DFT (PBEsol) run on In5GaP4As2 (space group P-4m2), neutral As vacancy, 24-atom cell, chemical potentials of the pure elements finished: formation energy = 2.08 eV
DFT-LDA run on Ca-Zn-Sn compound CaZn2Sn2 (space group P4/nmm), neutral Zn on the Sn site (4-fold site), 30-atom cell, chemical potentials of the pure elements (remark: doubtful: it includes the strain energy of another functional's geometry) finished: formation energy = 0.41 eV
DFT (PBEsol) run on Fe3Si4 (space group C2/m), (010) surface, 7.2 Å film finished: surface energy = 2.17 J/m2
r2SCAN meta-GGA run on Fe-Co compound Fe2Co (space group P-3m1) finished: volume = 11.5 Å³/atom
DFT (PBEsol) run on Ag2GaBS4 (space group I-4), (100) surface, 5.5 Å film finished: electron affinity = 4.11 eV
SevenNet-l3i5 (machine-learned potential) run on Ni-Cu compound Ni8Cu (space group I4/mmm) finished: elastic constant C44 = 118.7 GPa, Poisson's ratio (Hill average) = 0.324, longitudinal speed of sound in a polycrystal = 5.851 km/s, transverse speed of sound in a polycrystal = 2.985 km/s, elastic Debye temperature = 449.2 K
TASK run on Sr2Cu6As5 (strontium copper arsenide) (space group I4/mmm), (101) surface plane, 4.1-Å-thick slab finished: density of states within about 0.2 eV of the Fermi level = 0.243 states/eV per atom
r2SCAN meta-GGA run on Ti-Mn-Rh compound Ti5MnRh6 (space group P2/m), neutral Ti vacancy (next to 8 Rh and 4 Ti), 24-atom cell, chemical potentials of the pure elements finished: formation energy = 2.06 eV
DFT-LDA run on MgCd3ZnS3Se2 (space group Cm) (remark: doubtful: it includes the strain energy of another functional's geometry) finished: formation energy = -0.77 eV/atom
r2SCAN meta-GGA run on BaTiO3 (space group C2/m), (001) surface, 18.1 Å film finished: electron affinity = 2.78 eV [lab value: BaTiO3 (phase not stated): electron affinity = 3.82 eV (conduction band minimum relative to vacuum)]
DFT (PBEsol) run on rock-salt PuBi, W substitutional on Pu, 1 out of 16 (remark: doubtful) finished: net spin moment of the cell = 78.34 μB
r2SCAN+D3(BJ)-ATM+SOC run on Ca2HfPt7P3 (calcium hafnium platinum phosphide) (space group I-4m2), neutral Pt vacancy (site 1 of 4), supercell of 26 atoms finished: density of states within about 0.4 eV of the Fermi level = 0.319 states/eV per atom